{"formula": "As2Se3 in the amorphous state", "case": "reaction As-Se + HCl → As-Cl + H-Se of one molecule with one As-Se bond, a single typical 2.41 Å bond between the attacked As (bound to 3 Se) and the leaving Se (bound to 2 As, bond angle 93°)", "xc": "PBE0-D3(BJ) on r²SCAN+rVV10 geometries", "remark": "a learned potential made the glass", "theoretical band gap at Γ of the host cell before the molecule is added [eV]": 2.62, "theoretical Γ-point band gap of the supercell in the pre-reaction complex [eV]": 2.59, "theoretical supercell band gap at Γ in the product state [eV]": 2.62}
{"formula": "LaAlO3 in the amorphous state", "case": "reaction Al-O + CH3OH → Al-OCH3 + H-O of one molecule with one Al-O bond, for cleavage of one typical Al–O bond of length 1.72 Å, Al center bound to 4 O, departing O bound to 1 Al and 2 La, angles at O of 127° and 127° to the bond", "xc": "PBE0-D3(BJ) on r²SCAN+rVV10 geometries", "remark": "a learned potential made the glass", "theoretical band gap at Γ of the host cell before the molecule is added [eV]": 6.04}
{"formula": "Al3O3N in the amorphous state", "case": "reaction Al-N + H2 → Al-H + H-N of one molecule with one Al-N bond, for cleavage of one typical Al–N bond of length 1.89 Å, Al center bound to 1 O and 3 N, departing N bound to 4 Al, angles at N of 82°, 88° and 114° to the bond", "xc": "PBE0-D3(BJ) on r²SCAN+rVV10 geometries", "remark": "a learned potential made the glass", "theoretical band gap at Γ of the host cell before the molecule is added [eV]": 5.35, "theoretical Γ-point band gap of the supercell in the pre-reaction complex [eV]": 5.34}
{"formula": "amorphous SiO2 of low density", "case": "reaction Si-O + H2 → Si-H + H-O of one molecule with one Si-O bond, at one 1.63 Å bond picked for a low transition state, with the attacked Si bonded to 4 O, and the leaving O to 2 Si at an angle of 125° to the bond", "xc": "PBE0-D3(BJ) on r²SCAN+rVV10 geometries", "remark": "the glass is a bond-switching model", "theoretical band gap at Γ of the host cell before the molecule is added [eV]": 8.24, "theoretical Γ-point band gap of the supercell in the pre-reaction complex [eV]": 8.29, "theoretical E_LUMO − E_HOMO at Γ for the TS cell [eV]": 7.77, "theoretical supercell band gap at Γ in the product state [eV]": 8.19}
{"formula": "InGaZnO4 in the amorphous state", "case": "reaction In-O + HCl → In-Cl + H-O of one molecule with one In-O bond, one representative bond (d = 2.15 Å), attacked In with 5 O neighbours, leaving O with 1 Ga, 1 Zn and 2 In neighbours at 105°, 106°, 120° to the bond", "xc": "PBE0-D3(BJ) on r²SCAN+rVV10 geometries", "remark": "a learned potential made the glass; the molecule falls apart with no barrier", "theoretical supercell band gap at Γ in the product state [eV]": 3.36}
{"formula": "Ga2O3 in the amorphous state", "case": "reaction Ga-O + HF → Ga-F + H-O of one molecule with one Ga-O bond, a single typical 1.84 Å bond between the attacked Ga (bound to 5 O) and the leaving O (bound to 3 Ga, angles to the bond 99° and 129°)", "xc": "PBE0-D3(BJ) on r²SCAN+rVV10 geometries", "remark": "a learned potential made the glass; the attacked bond doesn't fully break", "theoretical E_LUMO − E_HOMO at Γ for the TS cell [eV]": 4.33, "theoretical supercell band gap at Γ in the product state [eV]": 4.41}
{"formula": "GeSe in the amorphous state", "case": "reaction Ge-Se + NH3 → Ge-NH2 + H-Se of one molecule with one Ge-Se bond, one bond selected for low E_product, r = 2.51 Å, θ(Ge–Se–Ge) = 101°, nearest neighbors of attacked Ge: 3 Se, of leaving Se: 2 Ge", "xc": "PBE0-D3(BJ) on r²SCAN+rVV10 geometries", "remark": "a learned potential made the glass", "theoretical band gap at Γ of the host cell before the molecule is added [eV]": 1.99, "theoretical Γ-point band gap of the supercell in the pre-reaction complex [eV]": 1.94}
{"formula": "amorphous La2O3", "case": "reaction La-O + CH3OH → La-OCH3 + H-O of one molecule with one La-O bond, at one 2.41 Å bond picked as typical, with the attacked La bonded to 6 O, and the leaving O to 4 La at angles of 95°, 98° and 110° to the bond", "xc": "PBE0-D3(BJ) on r²SCAN+rVV10 geometries", "remark": "a learned potential made the glass", "theoretical band gap at Γ of the host cell before the molecule is added [eV]": 5.65}
{"formula": "CaMgSi2O6 in the amorphous state", "case": "reaction Ca-O + HF → Ca-F + H-O of one molecule with one Ca-O bond, for one 2.31 Å bond chosen for a low-energy transition state, attacked Ca bonded to 6 O, leaving O bonded to 1 Si and 2 Ca at 108° and 132° to that bond", "xc": "PBE0-D3(BJ) on r²SCAN+rVV10 geometries", "remark": "a learned potential made the glass; the molecule falls apart with no barrier; the attacked bond doesn't fully break", "theoretical supercell band gap at Γ in the product state [eV]": 6.41}
{"formula": "amorphous Al2SiO5", "case": "reaction Si-O + H2 → Si-H + H-O of one molecule with one Si-O bond, at one 1.62 Å bond picked as typical, with the attacked Si bonded to 5 O, and the leaving O to 1 Si and 2 Al at angles of 93° and 132° to the bond", "xc": "PBE0-D3(BJ) on r²SCAN+rVV10 geometries", "remark": "a learned potential made the glass", "theoretical band gap at Γ of the host cell before the molecule is added [eV]": 6.62, "theoretical Γ-point band gap of the supercell in the pre-reaction complex [eV]": 6.69}
{"formula": "amorphous GeO2", "case": "reaction Ge-O + HCl → Ge-Cl + H-O of one molecule with one Ge-O bond, at one 1.75 Å bond picked for a low transition state, with the attacked Ge bonded to 4 O, and the leaving O to 2 Ge at an angle of 128° to the bond", "xc": "PBE0-D3(BJ) on r²SCAN+rVV10 geometries", "remark": "a learned potential made the glass; the highest of 2 saddles; a higher saddle may lie on the way", "theoretical E_LUMO − E_HOMO at Γ for the TS cell [eV]": 5.31}
{"formula": "GeSe2 in the amorphous state", "case": "reaction Se-Se + H2S → Se-SH + H-Se of one molecule with one Se-Se bond, at one 2.36 Å bond picked as typical, with the attacked Se bonded to 1 Ge and 1 Se, and the leaving Se to 1 Se and 1 Ge at an angle of 101° to the bond", "xc": "r²SCAN+rVV10", "remark": "a learned potential made the glass; the highest of 2 saddles; a higher saddle may lie on the way", "theoretical E_LUMO − E_HOMO at Γ for the TS cell [eV]": 1.16}
{"formula": "HfSiO4 in the amorphous state", "case": "reaction Si-O + HBr → Si-Br + H-O of one molecule with one Si-O bond, at one 1.61 Å bond chosen for a low-energy saddle point, where the Si under attack has 4 O neighbours and the leaving O has 1 Si and 1 Hf, its other bond lying at 109° to this one", "xc": "PBE0-D3(BJ) on r²SCAN+rVV10 geometries", "remark": "a learned potential made the glass; the attacked bond doesn't fully break", "theoretical supercell band gap at Γ in the product state [eV]": 6.44}
{"formula": "WO3 in the amorphous state", "case": "reaction W-O + HBr → W-Br + H-O of one molecule with one W-O bond, one bond selected for low E_product, r = 1.76 Å, θ(W–O–W) = 126°, nearest neighbors of attacked W: 5 O, of leaving O: 2 W", "xc": "PBE0-D3(BJ) on r²SCAN+rVV10 geometries", "remark": "a learned potential made the glass; its cells are open ones, with large voids", "theoretical band gap at Γ of the host cell before the molecule is added [eV]": 4.34}
{"formula": "borophosphosilicate glass with three B and two P to 14 Si (modelled as Si28B6P4O75)", "case": "reaction B-O + HBr → B-Br + H-O of one molecule with one B-O bond, at one 1.35 Å bond picked for a low product, with the attacked B bonded to 3 O, and the leaving O to 1 B and 1 Si at an angle of 134° to the bond", "xc": "PBE0-D3(BJ) on r²SCAN+rVV10 geometries", "remark": "the glass is a bond-switching model", "theoretical band gap at Γ of the host cell before the molecule is added [eV]": 7.73, "theoretical Γ-point band gap of the supercell in the pre-reaction complex [eV]": 7.62}
{"formula": "amorphous hydrogenated silicon with 10 at.% hydrogen content (simulated as H12Si108)", "case": "reaction Si-Si + HBr → Si-Br + H-Si of one molecule with one Si-Si bond, at one 2.43 Å bond picked for a low product, with the attacked Si bonded to 4 Si, and the leaving Si to 4 Si at angles of 62°, 91° and 119° to the bond", "xc": "PBE0-D3(BJ) on r²SCAN+rVV10 geometries", "remark": "a learned potential made the glass; the molecule falls apart with no barrier", "theoretical supercell band gap at Γ in the product state [eV]": 2.25}
{"formula": "GeS2 in the amorphous state", "case": "reaction Ge-S + HBr → Ge-Br + H-S of one molecule with one Ge-S bond, single reaction site picked for a low TS: breaking bond 2.21 Å, first shell of attacked Ge 4 S, first shell of leaving S 2 Ge, angle at leaving atom 99°", "xc": "PBE0-D3(BJ) on r²SCAN+rVV10 geometries", "remark": "a learned potential made the glass; the attacked bond doesn't fully break", "theoretical E_LUMO − E_HOMO at Γ for the TS cell [eV]": 3.26, "theoretical supercell band gap at Γ in the product state [eV]": 3.06}
{"formula": "amorphous Hf2Si2O5N2", "case": "reaction Hf-O + NH3 → Hf-NH2 + H-O of one molecule with one Hf-O bond, at one 2.24 Å bond picked for a low transition state, with the attacked Hf bonded to 6 O, and the leaving O to 1 Si and 2 Hf at angles of 98° and 142° to the bond", "xc": "PBE0-D3(BJ) on r²SCAN+rVV10 geometries", "remark": "a learned potential made the glass", "theoretical band gap at Γ of the host cell before the molecule is added [eV]": 4.85, "theoretical Γ-point band gap of the supercell in the pre-reaction complex [eV]": 5.04, "theoretical E_LUMO − E_HOMO at Γ for the TS cell [eV]": 5.14, "theoretical supercell band gap at Γ in the product state [eV]": 5.23}
{"formula": "amorphous Si52N56H16 (a model of Si-rich SiN:H at 13 at.% H concentration)", "case": "reaction Si-N + HBr → Si-Br + H-N of one molecule with one Si-N bond, at one 1.73 Å bond picked as typical, with the attacked Si bonded to 1 H and 3 N, and the leaving N to 1 H and 2 Si at angles of 107° and 149° to the bond", "xc": "PBE0-D3(BJ) on r²SCAN+rVV10 geometries", "remark": "the glass is a bond-switching model; the molecule falls apart with no barrier; the attacked bond doesn't fully break", "theoretical supercell band gap at Γ in the product state [eV]": 3.96}
{"formula": "methylated silica glass (SiCOH) with three Si atoms per methyl group (simulation cell Si30C10O55H30)", "case": "reaction Si-CH3 + CH3OH → Si-OCH3 + CH4 of one molecule with one Si-CH3 bond, one bond selected for low E_TS, r = 1.83 Å, θ(Si–C–X) = 108°/112°/113°, nearest neighbors of attacked Si: 3 O and 1 C, of leaving C: 3 H and 1 Si", "xc": "PBE0-D3(BJ) on r²SCAN+rVV10 geometries", "remark": "the glass is a bond-switching model", "theoretical band gap at Γ of the host cell before the molecule is added [eV]": 7.95, "theoretical Γ-point band gap of the supercell in the pre-reaction complex [eV]": 7.04, "theoretical E_LUMO − E_HOMO at Γ for the TS cell [eV]": 7.09, "theoretical supercell band gap at Γ in the product state [eV]": 7.72}
{"formula": "amorphous Ta3N5", "case": "reaction Ta-N + NH3 → Ta-NH2 + H-N of one molecule with one Ta-N bond, at one 1.97 Å bond picked for a low transition state, with the attacked Ta bonded to 5 N, and the leaving N to 3 Ta at angles of 100° and 135° to the bond", "xc": "PBE0-D3(BJ) on r²SCAN+rVV10 geometries", "remark": "a learned potential made the glass", "theoretical band gap at Γ of the host cell before the molecule is added [eV]": 3.08, "theoretical Γ-point band gap of the supercell in the pre-reaction complex [eV]": 2.75}
{"formula": "Na2Si2O5 in the amorphous state", "case": "reaction Si-O + HF → Si-F + H-O of one molecule with one Si-O bond, at one 1.58 Å bond picked for a low product, with the attacked Si bonded to 4 O, and the leaving O to 1 Si and 3 Na at angles of 98°, 104° and 114° to the bond", "xc": "PBE0-D3(BJ) on r²SCAN+rVV10 geometries", "remark": "a learned potential made the glass; the molecule splits at another bond first; the attacked bond doesn't fully break", "theoretical supercell band gap at Γ in the product state [eV]": 6.10}
{"formula": "p-OSG (SiCOH) with 2 CH3 per 3 Si (cell composition Si27C18O45H54)", "case": "reaction Si-CH3 + H2S → Si-SH + CH4 of one molecule with one Si-CH3 bond, at one 1.84 Å bond picked as typical, with the attacked Si bonded to O at 1.62, O at 1.62, O at 1.64 and C at 1.84 Å, and the leaving C to H at 1.09, H at 1.09, H at 1.10 and Si at 1.84 Å at angles of 111°, 111° and 111° to the bond", "xc": "PBE0-D3(BJ) on r²SCAN+rVV10 geometries", "remark": "the glass is a bond-switching model", "theoretical band gap at Γ of the host cell before the molecule is added [eV]": 7.82, "theoretical Γ-point band gap of the supercell in the pre-reaction complex [eV]": 6.43, "theoretical E_LUMO − E_HOMO at Γ for the TS cell [eV]": 5.71, "theoretical supercell band gap at Γ in the product state [eV]": 6.66}